Calculated properties

Within r²SCAN+rVV10, MnCo5Pt2 (I4/mmm) is found to have an energy of formation of -0.2 eV/atom.

Within WC, LaAu₂Ge₂ (I4/mmm) is found to have an energy of formation of -0.7 eV/atom.